Calculated properties

Within PET-MAD-S 1.6 (machine-learned potential), CaInF₆ (Fm3̄m) is found to have a formation energy of -2.9 eV/atom.
Within DFT (LDA), In₂Al₃As₅ (R3̄m) (remark: doubtful: it includes the strain energy of another functional's geometry) is found to have a formation energy of -0.2 eV/atom.
Hf₂WCu (P4/mmm) was studied in vdW-DF-C09, where its formation energy equals 0.0 eV/atom.
Within hybrid DFT (HSE06), ZrWGe₂Si₂ (P4mm) (remark: doubtful: it includes the strain energy of another functional's geometry) is found to have a formation energy of -0.3 eV/atom.
HfCu₄Al₃ (P4/mmm) was studied in hybrid DFT (HSE06) (remark: doubtful: it includes the strain energy of another functional's geometry), where its formation energy equals -0.2 eV/atom.
Within SevenNet-0 (machine-learned potential), BaHgF₄ (P4/mmm) is found to have a formation energy of -2.6 eV/atom.
Within DFT (r2SCAN), PNSe (P32) is found to have a formation energy of 0.0 eV/atom.
Within hybrid DFT (HSE06), SnZrF₆ (Fm3̄m) is found to have a formation energy of -3.3 eV/atom.
Within DFT-PBEsol, ZrCuAl₂ (Cmcm) is found to have a formation energy of -0.4 eV/atom.
Within TM, Ba₂ScHfO₆ (Fm3̄m) is found to have a formation energy of -3.2 eV/atom.
BiTe₂ (C2/m) was studied in hybrid DFT (HSE06), where its formation energy equals -0.2 eV/atom.
Within DFT (r2SCAN), MgZnGeSe₄ (I4̄) is found to have a formation energy of -0.8 eV/atom.
Within DFT (r2SCAN), PbSi₅C₆ (Pmm2) is found to have a formation energy of 0.0 eV/atom.
Within PET-OMat-S (machine-learned potential), V5Ga (Cmmm) is found to have a formation energy of -0.1 eV/atom.
KGaPo2 (I4/mcm) was studied in DFT-PBEsol, where its formation energy equals -0.5 eV/atom.
TiWCrC3 (P3m1) was studied in hybrid DFT (HSE06), where its formation energy equals -0.3 eV/atom.
Within DFT (LDA), LiMgHgSb (F4̄3m) is found to have a formation energy of -0.4 eV/atom.
Within DFT-PBEsol, Cs₂CaCdSb₂ (P4̄m2) is found to have a formation energy of -0.7 eV/atom.
Within DFT (LDA), Sr₂GeN₂F₂ (P3̄m1) (remark: doubtful: it includes the strain energy of another functional's geometry) is found to have a formation energy of -2.0 eV/atom.
Ni5Al3 (Im-3m) was studied in DFT (LDA), where its formation energy equals -0.6 eV/atom.
Y₂Sc₂AlN₅ (R3m) was studied in DFT-PBEsol, where its formation energy equals -1.7 eV/atom.
MgZnCd₅O₇ (Cm) was studied in DFT-PBEsol, where its formation energy equals -1.3 eV/atom.
Mg₆In₂O (P4/mmm) was studied in TM, where its formation energy equals -0.6 eV/atom.
Within SevenNet-0 (machine-learned potential), LiCu₂AsS₄ (I4̄2m) is found to have a formation energy of -0.4 eV/atom.